Simulation summary

Ca6ZrSe8 (Fm-3m); G₀W₀@r²SCAN (with r²SCAN's spin-orbit coupling added); smallest direct bandgap in single-shot GW (G₀W₀) with spin–orbit effects: 3.10 eV; calculated energy of the minimum direct gap above Eg in G₀W₀ with SO coupling: 0.00 eV
KZnAs (P4/nmm); G₀W₀@r²SCAN (with r²SCAN's spin-orbit coupling added); smallest direct bandgap in single-shot GW (G₀W₀) with spin–orbit effects: 0.98 eV; calculated energy of the minimum direct gap above Eg in G₀W₀ with SO coupling: 0.07 eV
Ca2GaPN4 (I-4); G₀W₀@r²SCAN (with r²SCAN's spin-orbit coupling added); smallest direct bandgap in single-shot GW (G₀W₀) with spin–orbit effects: 5.73 eV; calculated energy of the minimum direct gap above Eg in G₀W₀ with SO coupling: 0.32 eV
Mg3WN4 (Pmn21); G₀W₀@r²SCAN (with r²SCAN's spin-orbit coupling added); smallest direct bandgap in single-shot GW (G₀W₀) with spin–orbit effects: 5.39 eV; calculated energy of the minimum direct gap above Eg in G₀W₀ with SO coupling: 0.21 eV
YGaSe3 (Cmc21); G₀W₀@r²SCAN (with r²SCAN's spin-orbit coupling added); smallest direct bandgap in single-shot GW (G₀W₀) with spin–orbit effects: 2.49 eV; calculated energy of the minimum direct gap above Eg in G₀W₀ with SO coupling: 0.00 eV
ScWN2 (P-1); G₀W₀@r²SCAN (with r²SCAN's spin-orbit coupling added); smallest direct bandgap in single-shot GW (G₀W₀) with spin–orbit effects: 0.78 eV; calculated energy of the minimum direct gap above Eg in G₀W₀ with SO coupling: 0.14 eV
SiSeS (P21/c); G₀W₀@r²SCAN (with r²SCAN's spin-orbit coupling added); smallest direct bandgap in single-shot GW (G₀W₀) with spin–orbit effects: 4.32 eV; calculated energy of the minimum direct gap above Eg in G₀W₀ with SO coupling: 0.07 eV
beta-magnesium arsenide (P-3m1); G₀W₀@r²SCAN (with r²SCAN's spin-orbit coupling added); smallest direct bandgap in single-shot GW (G₀W₀) with spin–orbit effects: 2.13 eV; calculated energy of the minimum direct gap above Eg in G₀W₀ with SO coupling: 0.19 eV
BeGeAs2 (I-42d); G₀W₀@r²SCAN (with r²SCAN's spin-orbit coupling added); smallest direct bandgap in single-shot GW (G₀W₀) with spin–orbit effects: 1.80 eV; calculated energy of the minimum direct gap above Eg in G₀W₀ with SO coupling: 0.37 eV
calcite-type scandium borate; G₀W₀@r²SCAN; smallest direct bandgap in single-shot GW (G₀W₀) with spin–orbit effects: 7.60 eV; calculated energy of the minimum direct gap above Eg in G₀W₀ with SO coupling: 0.00 eV
ordered Hg0.4Cd0.4Zn0.2Te (I-4m2); G₀W₀@r²SCAN (with r²SCAN's spin-orbit coupling added); smallest direct bandgap in single-shot GW (G₀W₀) with spin–orbit effects: 0.64 eV; calculated energy of the minimum direct gap above Eg in G₀W₀ with SO coupling: 0.00 eV
orthorhombic LaInO3 (Pnma); G₀W₀@r²SCAN (with r²SCAN's spin-orbit coupling added); smallest direct bandgap in single-shot GW (G₀W₀) with spin–orbit effects: 4.70 eV; calculated energy of the minimum direct gap above Eg in G₀W₀ with SO coupling: 0.00 eV
Ca6N2Te3 (R-3c); G₀W₀@r²SCAN (with r²SCAN's spin-orbit coupling added); smallest direct bandgap in single-shot GW (G₀W₀) with spin–orbit effects: 3.29 eV; calculated energy of the minimum direct gap above Eg in G₀W₀ with SO coupling: 0.00 eV
Ga4GeSb2Te (I-4); G₀W₀@r²SCAN (with r²SCAN's spin-orbit coupling added); smallest direct bandgap in single-shot GW (G₀W₀) with spin–orbit effects: 0.68 eV; calculated energy of the minimum direct gap above Eg in G₀W₀ with SO coupling: 0.00 eV
MgHgSe2 (I-42d); G₀W₀@r²SCAN (with r²SCAN's spin-orbit coupling added); smallest direct bandgap in single-shot GW (G₀W₀) with spin–orbit effects: 1.87 eV; calculated energy of the minimum direct gap above Eg in G₀W₀ with SO coupling: 0.00 eV
ZnAlAsSe (Pmm2); G₀W₀@r²SCAN (with r²SCAN's spin-orbit coupling added); smallest direct bandgap in single-shot GW (G₀W₀) with spin–orbit effects: 2.21 eV; calculated energy of the minimum direct gap above Eg in G₀W₀ with SO coupling: 0.00 eV
ordered Hf0.75Zr0.25O2 (P-1); G₀W₀@r²SCAN (with r²SCAN's spin-orbit coupling added); smallest direct bandgap in single-shot GW (G₀W₀) with spin–orbit effects: 6.04 eV; calculated energy of the minimum direct gap above Eg in G₀W₀ with SO coupling: 0.06 eV
Ge2P2S6 (Pc); G₀W₀@r²SCAN (with r²SCAN's spin-orbit coupling added); smallest direct bandgap in single-shot GW (G₀W₀) with spin–orbit effects: 3.35 eV; calculated energy of the minimum direct gap above Eg in G₀W₀ with SO coupling: 0.07 eV
PbSb2O6-type SrSb2O6 (P-31m); G₀W₀@r²SCAN (with r²SCAN's spin-orbit coupling added); smallest direct bandgap in single-shot GW (G₀W₀) with spin–orbit effects: 5.95 eV; calculated energy of the minimum direct gap above Eg in G₀W₀ with SO coupling: 0.26 eV
ordered Mg0.6Hg0.4Se (I-4m2); G₀W₀@r²SCAN (with r²SCAN's spin-orbit coupling added); smallest direct bandgap in single-shot GW (G₀W₀) with spin–orbit effects: 1.64 eV; calculated energy of the minimum direct gap above Eg in G₀W₀ with SO coupling: 0.00 eV
ScInTe3 (C2/m); G₀W₀@r²SCAN (with r²SCAN's spin-orbit coupling added); smallest direct bandgap in single-shot GW (G₀W₀) with spin–orbit effects: 0.95 eV; calculated energy of the minimum direct gap above Eg in G₀W₀ with SO coupling: 0.04 eV
MgSbF5 (C2/c); G₀W₀@r²SCAN (with r²SCAN's spin-orbit coupling added); smallest direct bandgap in single-shot GW (G₀W₀) with spin–orbit effects: 8.06 eV; calculated energy of the minimum direct gap above Eg in G₀W₀ with SO coupling: 0.02 eV
Ge2Sb2Se5 (P-3m1); G₀W₀@r²SCAN (with r²SCAN's spin-orbit coupling added); smallest direct bandgap in single-shot GW (G₀W₀) with spin–orbit effects: 0.43 eV; calculated energy of the minimum direct gap above Eg in G₀W₀ with SO coupling: 0.00 eV
ordered Mg0.5Hg0.5Se0.5S0.5 (R3m); G₀W₀@r²SCAN (with r²SCAN's spin-orbit coupling added); smallest direct bandgap in single-shot GW (G₀W₀) with spin–orbit effects: 1.39 eV; calculated energy of the minimum direct gap above Eg in G₀W₀ with SO coupling: 0.00 eV